Compound  Space group  Case  Theory  Remark  Result
MgRhIn  Fdd2  (100) surface  r2SCAN  -  surface energy 1.08 J/m2
CsCl-type AlTb  -  -  isotropic Eliashberg theory in r2SCAN  -  isotropic Migdal–Eliashberg critical temperature 0.0 K
LiInSi (lithium indium silicide)  P6<sub>3</sub>mc  (21-30)-oriented surface  r2SCAN+rVV10  -  surface energy 0.89 J/m2
AgMn<sub>4</sub>O<sub>8</sub> (silver manganese oxide)  Cm  -  r2SCAN  -  compression modulus 153 GPa
orthorhombic IrV  -  -  r2SCAN  the magnetic order is undecided  magnetic moment per atom 0.00 μB/atom
CaTh<sub>3</sub>P<sub>3</sub> (calcium thorium phosphide)  Pm-3m  -  r2SCAN  -  formation energy from the elements -1.26 eV/atom
BiScO3  Pnma  -  r2SCAN with the gap of HSE06, with independent particles  -  Im(ñ) of the film at 365 nm 0.00; thin-film refractive index (n) at λ = 365 nm 2.68
SrTi<sub>2</sub>O<sub>5</sub> (strontium titanium oxide)  C2  -  HSE06  -  calculated E<sub>g</sub>^dir 4.08 eV; calculated band-gap energy (incl. SOC) 3.45 eV
intermetallic HfAu<sub>2</sub>  I4/mmm  -  r2SCAN+rVV10  -  atomic volume 18.1 Å^3/atom
Ge<sub>2</sub>SeCl<sub>2</sub>  R3m  -  HSE06 with spin-orbit coupling where it matters, over all directions  -  electron band mass 0.41 m₀
La2Ti4O11  P63  -  G0W0 with the Bethe-Salpeter equation (from r2SCAN)  estimated for the indirect exciton, with the direct one at 3.41 eV  calculated optical band gap (G0W0-BSE) 3.30 eV
Sc4GaGe3O4  P-4m2  (001) surface  r2SCAN  -  surface energy 1.07 J/m2
NaCuAl2Te4  C2/m  -  r2SCAN  -  magnetic moment per atom 0.00 μB/atom
intermetallic CoBe<sub>2</sub>(11-20) surface  P-62m  -  r2SCAN  -  surface energy 2.17 J/m2
CsCuO<sub>2</sub> (cesium copper oxide)  I4<sub>1</sub>/amd  -  r2SCAN+U  -  formation energy from the elements -1.11 eV/atom
AgHgGaSe<sub>3</sub> (silver mercury gallium selenide)  C222<sub>1</sub>  -  r2SCAN+rVV10  -  ρ 6.72 g/cm^3; cohesive energy per atom 2.93 eV/atom